Simulation summary

| Crystal | Space group | System | Theory | Result | observed |
|---|---|---|---|---|---|
| Pb5SSe2Te2 | R3m | - | GGA-PBEsol | bulk modulus B 51 GPa | - |
| body-centered cubic Ba | - | (001)-plane biaxial strain: +1.5% | HSEsol | theoretical energy band gap 0.00 eV | unstrained Ba (bcc, Im-3m): band gap = 0 eV (a metal, no gap) |